compound, system, functional, remark, result
α-quartz SiO2, "Zr_Si, μ_tot(q = 0) = 0 μB, μ_tot(q = -1) = 1 μB", HISS, the same atoms are lower as another defect, ΔQ in the one-dimensional configuration coordinate diagram (0/-1) 4.69 amu^½ Å; largest atomic displacement between the 0 and -1 charge states 0.53 angstrom
polar orthorhombic (Pca21) ZrO2 with Y on 18.8% of the cation sites and compensating vacancies on 4.69% of the O sites, "fully relaxed Zr26Y6O61 supercell, one special quasi-random structure", r²SCAN+rVV10, not checked against measurements; the polar phase is strongly distorted; a more distorted form of the stress-free polar phase is lower, calculated band gap (counting any defect levels) 3.92 eV